Simulation summary

* Ge-doped tetragonal Hf0.5Zr0.5O2 (P42/nmc) with 6.25% of the cation sites substituted, ε_xx = ε_yy = -3% referred to the polar phase's (001) plane, this phase's own lowest-energy orientation, one SQS realization, Hf15Zr15Ge2O64: r2SCAN+rVV10 (remark: the tetragonal cell is distorted, and is tetragonal only on average) effective coordination number of Ge 4.0, mean bond length of Ge 1.771 Å, effective coordination number of Hf 6.2, mean bond length of Hf 2.099 Å, effective coordination number of Zr 6.5, mean bond length of Zr 2.128 Å